Computed values

Q: What does r2SCAN + T-matrix and Boltzmann transport give for a Mn<sub>Al</sub> center in zinc-blende aluminum antimonide (1 × 10^20 defects per cm^3, each with charge -1 and 5 unpaired electrons, no phonon scattering by free carriers) (remark: this method missed its lab check on dopants that give free carriers; the defect's scattering is probably a little low; leaves out scattering by the defect's spin or reorientation)?
A: The mean phonon scattering rate at 0.5 THz due solely to defect-induced IFC changes is 0.039 ns⁻¹, the mean phonon scattering rate at 1 THz due solely to defect-induced IFC changes is 0.88 ns⁻¹, the mean phonon scattering rate at 1.5 THz due solely to defect-induced IFC changes is 17 ns⁻¹, the mean phonon scattering rate at 2 THz due solely to defect-induced IFC changes is 51 ns⁻¹ and the mean phonon scattering rate at 3 THz due solely to defect-induced IFC changes is 31 ns⁻¹.

Q: What does PBEsol (partly with r2SCAN force constants) + T-matrix and Boltzmann transport give for a Fe<sub>B</sub> center in cubic boron nitride (1 × 10^20 defects per cm^3, each with charge -2 and 3 unpaired electrons, no phonon scattering by free carriers) (remark: the same calculation in r2SCAN missed its lab check on dopants that give free carriers; the defect's scattering is probably a little low; leaves out scattering by the defect's spin or reorientation; from a small supercell, whose images affect the defect strongly)?
A: The mean phonon scattering rate at 3 THz due solely to defect-induced IFC changes is 0.17 ns⁻¹, the mean phonon scattering rate at 4 THz due solely to defect-induced IFC changes is 0.58 ns⁻¹, the mean phonon scattering rate at 6 THz due solely to defect-induced IFC changes is 3.6 ns⁻¹, the mean phonon scattering rate at 8 THz due solely to defect-induced IFC changes is 18 ns⁻¹, the mean phonon scattering rate at 12 THz due solely to defect-induced IFC changes is 250 ns⁻¹ and the mean phonon scattering rate at 16 THz due solely to defect-induced IFC changes is 160 ns⁻¹.

Q: What does HSE06 (partly with r2SCAN force constants) + T-matrix and Boltzmann transport give for a Zn<sub>C</sub> center in carbon (C) (space group Fd-3m, #227) (1×10^20 uncharged defects per cm³, each with 2 unpaired electrons) (remark: the same calculation in r2SCAN missed its lab check; leaves out scattering by the defect's spin or reorientation; rough, as its spin state depends on the k-points)?
A: The mean phonon scattering rate at 4 THz due solely to defect-induced IFC changes is 19 ns⁻¹, the mean phonon scattering rate at 6 THz due solely to defect-induced IFC changes is 360 ns⁻¹, the mean phonon scattering rate at 8 THz due solely to defect-induced IFC changes is 630 ns⁻¹, the mean phonon scattering rate at 12 THz due solely to defect-induced IFC changes is 180 ns⁻¹, the mean phonon scattering rate at 16 THz due solely to defect-induced IFC changes is 230 ns⁻¹ and the mean phonon scattering rate at 24 THz due solely to defect-induced IFC changes is 130 ns⁻¹.

Task: estimate the r2SCAN + T-matrix and Boltzmann transport result for a Ni<sub>Ga</sub> center in corundum-type gallium oxide (1 × 10^20 defects per cm^3, each with charge -1 and 2 unpaired electrons, no phonon scattering by free carriers) (remark: this method missed its lab check on dopants that give free carriers; the defect's scattering is probably a little low; leaves out scattering by the defect's spin or reorientation).
Answer: mean phonon scattering rate at 1.5 THz due solely to defect-induced IFC changes 0.074 ns⁻¹, mean phonon scattering rate at 2 THz due solely to defect-induced IFC changes 0.29 ns⁻¹, mean phonon scattering rate at 3 THz due solely to defect-induced IFC changes 2.4 ns⁻¹, mean phonon scattering rate at 4 THz due solely to defect-induced IFC changes 14 ns⁻¹, mean phonon scattering rate at 6 THz due solely to defect-induced IFC changes 12 ns⁻¹ and mean phonon scattering rate at 8 THz due solely to defect-induced IFC changes 24 ns⁻¹

Task: estimate the HSE06 (partly with r2SCAN force constants) + T-matrix and Boltzmann transport result for a Fe<sub>Si</sub> center in zinc-blende Ge<sub>0.5</sub>Si<sub>0.5</sub> (space group F-43m, #216) (ordered model, q = -2, spin moment 4 μ<sub>B</sub>, without phonon-carrier scattering, n<sub>def</sub> = 1×10²⁰ cm⁻³) (remark: the same calculation in r2SCAN missed its lab check on dopants that give free carriers; leaves out scattering by the defect's spin or reorientation; the real, disordered material conducts heat much less well).
Answer: mean phonon scattering rate at 0.5 THz due solely to defect-induced IFC changes 0.039 ns⁻¹, mean phonon scattering rate at 1 THz due solely to defect-induced IFC changes 0.70 ns⁻¹, mean phonon scattering rate at 1.5 THz due solely to defect-induced IFC changes 4.8 ns⁻¹, mean phonon scattering rate at 2 THz due solely to defect-induced IFC changes 45 ns⁻¹, mean phonon scattering rate at 3 THz due solely to defect-induced IFC changes 120 ns⁻¹ and mean phonon scattering rate at 4 THz due solely to defect-induced IFC changes 71 ns⁻¹

Q: What does PBEsol (partly with r2SCAN force constants) + T-matrix and Boltzmann transport give for a Cr<sub>i</sub> center in cubic gallium arsenide (1 × 10^20 defects per cm^3, each with charge +1 and 5 unpaired electrons, no phonon scattering by free carriers) (remark: the same calculation in r2SCAN missed its lab check on dopants that give free carriers; the defect's scattering is probably a little low; leaves out scattering by the defect's spin or reorientation)?
A: The mean phonon scattering rate at 0.5 THz due solely to defect-induced IFC changes is 0.026 ns⁻¹, the mean phonon scattering rate at 1 THz due solely to defect-induced IFC changes is 0.57 ns⁻¹, the mean phonon scattering rate at 1.5 THz due solely to defect-induced IFC changes is 9.9 ns⁻¹, the mean phonon scattering rate at 2 THz due solely to defect-induced IFC changes is 49 ns⁻¹, the mean phonon scattering rate at 3 THz due solely to defect-induced IFC changes is 42 ns⁻¹ and the mean phonon scattering rate at 4 THz due solely to defect-induced IFC changes is 39 ns⁻¹.

Task: estimate the HSE06 (partly with r2SCAN force constants) + T-matrix and Boltzmann transport result for an As<sub>Zn</sub> center in indium gallium zinc oxide (ZnInGaO<sub>4</sub>) (space group R3m, #160) (ordered host, 1×10²⁰ defects per cm³ in charge state +1, excluding free-carrier scattering) (remark: the same calculation in r2SCAN missed its lab check on dopants that give free carriers; the defect's scattering is probably a little low; the real, disordered material conducts heat much less well).
Answer: mean phonon scattering rate at 0.5 THz due solely to defect-induced IFC changes 0.094 ns⁻¹ and mean phonon scattering rate at 1 THz due solely to defect-induced IFC changes 2.4 ns⁻¹

Task: estimate the PBEsol (partly with r2SCAN force constants) + T-matrix and Boltzmann transport result for interstitial Al in rutile GeO2 (space group P42/mnm) (charge +3, no free-carrier scattering, 1e20 defects/cm³) (remark: the same calculation in r2SCAN missed its lab check on dopants that give free carriers; the defect's scattering is probably a little low).
Answer: mean phonon scattering rate at 1.5 THz due solely to defect-induced IFC changes 4.4 ns⁻¹, mean phonon scattering rate at 2 THz due solely to defect-induced IFC changes 15 ns⁻¹, mean phonon scattering rate at 3 THz due solely to defect-induced IFC changes 91 ns⁻¹, mean phonon scattering rate at 4 THz due solely to defect-induced IFC changes 250 ns⁻¹, mean phonon scattering rate at 6 THz due solely to defect-induced IFC changes 160 ns⁻¹ and mean phonon scattering rate at 8 THz due solely to defect-induced IFC changes 150 ns⁻¹

Task: estimate the r2SCAN + T-matrix and Boltzmann transport result for a Ge<sub>Zn</sub> center in zinc-blende ZnSe (space group F-43m, #216) (N<sub>defect</sub> = 1E+20 cm-3, zero defect charge) (remark: this method missed its lab check).
Answer: mean phonon scattering rate at 0.5 THz due solely to defect-induced IFC changes 0.91 ns⁻¹, mean phonon scattering rate at 1 THz due solely to defect-induced IFC changes 100 ns⁻¹, mean phonon scattering rate at 1.5 THz due solely to defect-induced IFC changes 77 ns⁻¹, mean phonon scattering rate at 2 THz due solely to defect-induced IFC changes 47 ns⁻¹ and mean phonon scattering rate at 3 THz due solely to defect-induced IFC changes 26 ns⁻¹

Task: estimate the HSE06 (partly with r2SCAN force constants) + T-matrix and Boltzmann transport result for a C<sub>N</sub> center in hexagonal indium nitride (charge-neutral paramagnetic centers with 1 unpaired electron, N<sub>def</sub> = 1×10^20 cm^-3) (remark: the same calculation in r2SCAN missed its lab check; leaves out scattering by the defect's spin or reorientation; rough, as its electronic state depends on the k-points).
Answer: mean phonon scattering rate at 0.5 THz due solely to defect-induced IFC changes 0.32 ns⁻¹, mean phonon scattering rate at 1 THz due solely to defect-induced IFC changes 6.9 ns⁻¹, mean phonon scattering rate at 1.5 THz due solely to defect-induced IFC changes 54 ns⁻¹, mean phonon scattering rate at 2 THz due solely to defect-induced IFC changes 99 ns⁻¹, mean phonon scattering rate at 3 THz due solely to defect-induced IFC changes 42 ns⁻¹ and mean phonon scattering rate at 4 THz due solely to defect-induced IFC changes 27 ns⁻¹

Task: estimate the HSE06 (partly with r2SCAN force constants) + T-matrix and Boltzmann transport result for a Ti<sub>C</sub> center in 4H-silicon carbide (4H, Ti_C(h), off-center and interstitial-plus-vacancy-like, charge +1, 1 unpaired electron, [Ti_C] = 1e20 cm⁻³, free-carrier scattering not included) (remark: the same calculation in r2SCAN missed its lab check on dopants that give free carriers; the defect's scattering is probably a little low; leaves out scattering by the defect's spin or reorientation; from a small supercell, whose images affect the defect strongly).
Answer: mean phonon scattering rate at 2 THz due solely to defect-induced IFC changes 0.40 ns⁻¹, mean phonon scattering rate at 3 THz due solely to defect-induced IFC changes 2.4 ns⁻¹, mean phonon scattering rate at 4 THz due solely to defect-induced IFC changes 9.8 ns⁻¹, mean phonon scattering rate at 6 THz due solely to defect-induced IFC changes 140 ns⁻¹, mean phonon scattering rate at 8 THz due solely to defect-induced IFC changes 190 ns⁻¹ and mean phonon scattering rate at 12 THz due solely to defect-induced IFC changes 180 ns⁻¹

Q: What does r2SCAN + T-matrix and Boltzmann transport give for an As<sub>i</sub> center in zinc-blende gallium phosphide (space group F-43m, #216) (-1 charge state, 1 × 10²⁰ defects per cm³, excluding phonon scattering by free carriers) (remark: this method missed its lab check on dopants that give free carriers; the defect's scattering is probably a little low)?
A: The mean phonon scattering rate at 0.5 THz due solely to defect-induced IFC changes is 0.14 ns⁻¹, the mean phonon scattering rate at 1 THz due solely to defect-induced IFC changes is 3.7 ns⁻¹, the mean phonon scattering rate at 1.5 THz due solely to defect-induced IFC changes is 60 ns⁻¹, the mean phonon scattering rate at 2 THz due solely to defect-induced IFC changes is 150 ns⁻¹ and the mean phonon scattering rate at 3 THz due solely to defect-induced IFC changes is 91 ns⁻¹.

Q: What does r2SCAN + T-matrix and Boltzmann transport give for a Nb<sub>Ge</sub> center in diamond-cubic germanium (defect charge +1, off-center Nb resembling an interstitial next to a vacancy, scattering by free carriers excluded, 1e20 defects per cm³) (remark: this method missed its lab check on dopants that give free carriers; rough, as its electronic state depends on the k-points)?
A: The mean phonon scattering rate at 0.5 THz due solely to defect-induced IFC changes is 0.077 ns⁻¹, the mean phonon scattering rate at 1 THz due solely to defect-induced IFC changes is 1.4 ns⁻¹, the mean phonon scattering rate at 1.5 THz due solely to defect-induced IFC changes is 20 ns⁻¹, the mean phonon scattering rate at 2 THz due solely to defect-induced IFC changes is 73 ns⁻¹, the mean phonon scattering rate at 3 THz due solely to defect-induced IFC changes is 140 ns⁻¹ and the mean phonon scattering rate at 4 THz due solely to defect-induced IFC changes is 190 ns⁻¹.

Q: What does PBEsol (partly with r2SCAN force constants) + T-matrix and Boltzmann transport give for a Pt<sub>Ga</sub> center in α-gallium nitride (1 × 10^20 defects per cm^3, each with charge -1 and 2 unpaired electrons, no phonon scattering by free carriers) (remark: the same calculation in r2SCAN missed its lab check on dopants that give free carriers; the defect's scattering is probably a little low; leaves out scattering by the defect's spin or reorientation)?
A: The mean phonon scattering rate at 1 THz due solely to defect-induced IFC changes is 3.9 ns⁻¹, the mean phonon scattering rate at 1.5 THz due solely to defect-induced IFC changes is 93 ns⁻¹, the mean phonon scattering rate at 2 THz due solely to defect-induced IFC changes is 310 ns⁻¹, the mean phonon scattering rate at 3 THz due solely to defect-induced IFC changes is 45 ns⁻¹, the mean phonon scattering rate at 4 THz due solely to defect-induced IFC changes is 84 ns⁻¹ and the mean phonon scattering rate at 6 THz due solely to defect-induced IFC changes is 67 ns⁻¹.

Q: What does PBEsol (partly with r2SCAN force constants) + T-matrix and Boltzmann transport give for a H<sub>Te</sub> center in cubic zinc telluride (defect charge +1, off-center H resembling an interstitial next to a vacancy, scattering by free carriers excluded, 1e20 defects per cm³) (remark: the same calculation in r2SCAN missed its lab check on dopants that give free carriers; the defect's scattering is probably a little low)?
A: The mean phonon scattering rate at 0.5 THz due solely to defect-induced IFC changes is 0.85 ns⁻¹, the mean phonon scattering rate at 1 THz due solely to defect-induced IFC changes is 84 ns⁻¹, the mean phonon scattering rate at 1.5 THz due solely to defect-induced IFC changes is 69 ns⁻¹ and the mean phonon scattering rate at 2 THz due solely to defect-induced IFC changes is 72 ns⁻¹.

Q: What does HSE06 (partly with r2SCAN force constants) + T-matrix and Boltzmann transport give for a C<sub>i</sub> center in zinc-blende boron phosphide (space group F-43m, #216) (N<sub>defect</sub> = 1E+20 cm-3, zero defect charge) (remark: the same calculation in r2SCAN missed its lab check; from a small supercell, whose images affect the defect strongly)?
A: The mean phonon scattering rate at 1.5 THz due solely to defect-induced IFC changes is 0.75 ns⁻¹, the mean phonon scattering rate at 2 THz due solely to defect-induced IFC changes is 2.8 ns⁻¹, the mean phonon scattering rate at 3 THz due solely to defect-induced IFC changes is 28 ns⁻¹, the mean phonon scattering rate at 4 THz due solely to defect-induced IFC changes is 220 ns⁻¹, the mean phonon scattering rate at 6 THz due solely to defect-induced IFC changes is 170 ns⁻¹ and the mean phonon scattering rate at 8 THz due solely to defect-induced IFC changes is 110 ns⁻¹.

Task: estimate the HSE06 (partly with r2SCAN force constants) + T-matrix and Boltzmann transport result for a Ni<sub>Al</sub> center in B3 aluminum arsenide (1×10^20 uncharged defects per cm³, each with 3 unpaired electrons) (remark: the same calculation in r2SCAN missed its lab check; leaves out scattering by the defect's spin or reorientation).
Answer: mean phonon scattering rate at 0.5 THz due solely to defect-induced IFC changes 0.011 ns⁻¹, mean phonon scattering rate at 1 THz due solely to defect-induced IFC changes 0.18 ns⁻¹, mean phonon scattering rate at 1.5 THz due solely to defect-induced IFC changes 0.97 ns⁻¹, mean phonon scattering rate at 2 THz due solely to defect-induced IFC changes 6.6 ns⁻¹, mean phonon scattering rate at 3 THz due solely to defect-induced IFC changes 44 ns⁻¹ and mean phonon scattering rate at 4 THz due solely to defect-induced IFC changes 41 ns⁻¹

Q: What does PBEsol (partly with r2SCAN force constants) + T-matrix and Boltzmann transport give for a C<sub>i</sub> center in alpha-alumina (space group R-3c, #167) (-2 charge state, 1 × 10²⁰ defects per cm³, excluding phonon scattering by free carriers) (remark: the same calculation in r2SCAN missed its lab check on dopants that give free carriers; the defect's scattering is probably a little low)?
A: The mean phonon scattering rate at 2 THz due solely to defect-induced IFC changes is 3.2 ns⁻¹, the mean phonon scattering rate at 3 THz due solely to defect-induced IFC changes is 38 ns⁻¹, the mean phonon scattering rate at 4 THz due solely to defect-induced IFC changes is 140 ns⁻¹, the mean phonon scattering rate at 6 THz due solely to defect-induced IFC changes is 200 ns⁻¹, the mean phonon scattering rate at 8 THz due solely to defect-induced IFC changes is 200 ns⁻¹ and the mean phonon scattering rate at 12 THz due solely to defect-induced IFC changes is 220 ns⁻¹.

Q: What does r2SCAN + T-matrix and Boltzmann transport give for a Fe<sub>i</sub> center in m-zirconia (1 × 10^20 defects per cm^3, each with charge +3 and 3 unpaired electrons, no phonon scattering by free carriers) (remark: this method missed its lab check on dopants that give free carriers; the defect's scattering is probably a little low; leaves out scattering by the defect's spin or reorientation; the host's anharmonic force constants fit less well than usual)?
A: The mean phonon scattering rate at 1.5 THz due solely to defect-induced IFC changes is 5.5 ns⁻¹, the mean phonon scattering rate at 2 THz due solely to defect-induced IFC changes is 15 ns⁻¹, the mean phonon scattering rate at 3 THz due solely to defect-induced IFC changes is 58 ns⁻¹, the mean phonon scattering rate at 4 THz due solely to defect-induced IFC changes is 120 ns⁻¹, the mean phonon scattering rate at 6 THz due solely to defect-induced IFC changes is 170 ns⁻¹ and the mean phonon scattering rate at 8 THz due solely to defect-induced IFC changes is 190 ns⁻¹.